Calculated properties

Q: What does MACE-MPA-0 (machine-learned potential) give for SiGe5O12 (#8)?
A: The volume is 15.2 Å³ per atom.